compound  case  method  remark  result
oxygen-deficient, lanthanum-doped HfO2 in the polar Pca21 structure (compensating vacancies on 1.56% of O sites, dopants on 6.25% of cation sites and filling adjacent cation layers one by one along the c axis)  Hf30La2O63 cell at zero stress, coherent polarization reversal via the tetragonal structure  DFT (LDA)  the same calculation in r2SCAN+rVV10 missed its lab check; the tetragonal structure is distorted; real films switch at far lower fields  E_c (intrinsic, max. path slope, forward) 15.7 MV/cm; homogeneous-switching coercive field from the path's steepest slope, backward 7.6 MV/cm
gas-phase reaction Al(CH3)2F → Al(CH3)F + CH3  -  a collision-limit estimate on PBE0-D3(BJ) with Lindemann falloff  not checked against measurements  log k upper limit (base 10, k in s⁻¹) at 300 °C and 100 Pa N2 -12.6